First-principles data

- half-Heusler ScPtSb (F-43m, No. 216): DFT-r2SCAN electron density of states mass 2.8 m_e, effective density of conduction states at 300 K 1.2e+20 per cm³, distance to the next conduction band 0.77 eV, hole mass 0.35 m_e, hole density of states mass 1.2 m_e, effective density of valence states at 300 K 3.4e+19 per cm³
- C<sub>20</sub>H<sub>12</sub>N<sub>6</sub>O<sub>2</sub> (P2<sub>1</sub>/c, No. 14): r²SCAN+rVV10 electron density of states mass 4.3 m_e, effective density of conduction states at 300 K 2.2e+20 per cm³, distance to the next conduction band 0.00 eV, hole mass 1.9 m_e, hole density of states mass 6.9 m_e, effective density of valence states at 300 K 4.6e+20 per cm³
- cesium holmium yttrium sulfide (Cs<sub>3</sub>Ho<sub>2</sub>YS<sub>6</sub>) (C2/m, No. 12): r²SCAN+rVV10 electron density of states mass 1.2 m_e, effective density of conduction states at 300 K 3.1e+19 per cm³, distance to the next conduction band 0.59 eV, hole mass 0.99 m_e, hole density of states mass 1.9 m_e, effective density of valence states at 300 K 6.6e+19 per cm³
- rubidium silver thorium chloride (RbAgThCl<sub>6</sub>) (P-31c, No. 163): r²SCAN+rVV10 electron density of states mass 37 m_e, effective density of conduction states at 300 K 5.7e+21 per cm³, distance to the next conduction band 0.00 eV, hole mass 41 m_e, hole density of states mass 22 m_e, effective density of valence states at 300 K 2.7e+21 per cm³
- Zn2SiO4 (Pnma): DFT-r2SCAN electron density of states mass 0.34 m_e, effective density of conduction states at 300 K 5.1e+18 per cm³, distance to the next conduction band 1.77 eV, hole mass 2.7 m_e, hole density of states mass 8.1 m_e, effective density of valence states at 300 K 5.8e+20 per cm³
- CsAu3S2 (P-3m1): r²SCAN+rVV10 electron density of states mass 0.83 m_e, effective density of conduction states at 300 K 1.9e+19 per cm³, distance to the next conduction band 0.00 eV, hole mass 0.58 m_e, hole density of states mass 1.1 m_e, effective density of valence states at 300 K 2.8e+19 per cm³
- calcium europium bromide (Ca<sub>3</sub>EuBr<sub>8</sub>) (R-3m, No. 166): r²SCAN+rVV10 electron density of states mass 1.4 m_e, effective density of conduction states at 300 K 4.2e+19 per cm³, distance to the next conduction band of its spin 0.53 eV, distance to the conduction bottom of the other spin 0.53 eV, hole mass 15 m_e, hole density of states mass 7.1 m_e
- AcAgTeSe (R-3m, No. 166): r²SCAN+rVV10 electron density of states mass 0.40 m_e, effective density of conduction states at 300 K 6.4e+18 per cm³, distance to the next conduction band 0.63 eV, hole mass 1.1 m_e, hole density of states mass 3.2 m_e, effective density of valence states at 300 K 1.4e+20 per cm³
- BaLaAgTe<sub>2</sub>S (Cmcm, No. 63): r²SCAN+rVV10 electron density of states mass 0.58 m_e, effective density of conduction states at 300 K 1.1e+19 per cm³, distance to the next conduction band 0.38 eV, hole mass 0.84 m_e, hole density of states mass 1.5 m_e, effective density of valence states at 300 K 4.4e+19 per cm³
- magnesium mercury sulfide (MgHgS<sub>2</sub>) (R-3m, No. 166): DFT-r2SCAN electron density of states mass 0.66 m_e, effective density of conduction states at 300 K 1.3e+19 per cm³, distance to the next conduction band 1.60 eV, hole mass 1.2 m_e, hole density of states mass 4.4 m_e, effective density of valence states at 300 K 2.3e+20 per cm³
- Na3FeSiO4(CO3) (P21/m): r²SCAN+U electron density of states mass 16 m_e, effective density of conduction states at 300 K 1.6e+21 per cm³, distance to the next conduction band of its spin 0.01 eV, hole mass 5.2 m_e, hole density of states mass 9.4 m_e, effective density of valence states at 300 K 7.3e+20 per cm³
- potassium barium tungsten oxide (K<sub>3</sub>Ba<sub>2</sub>WO<sub>6</sub>) (P-1, No. 2): r²SCAN+U electron density of states mass 0.52 m_e, effective density of conduction states at 300 K 9.5e+18 per cm³, distance to the next conduction band of its spin 0.80 eV, distance to the conduction bottom of the other spin 0.03 eV, hole mass 17 m_e, hole density of states mass 12 m_e